Computed values

Calculations on Sr2ZrTiO6 (Fm-3m, #225) with PBEsol yield an average electronic part of the relative permittivity of 5.349, a mean long-wavelength refractive index of 2.313 and a n_e − n_o of 0.000.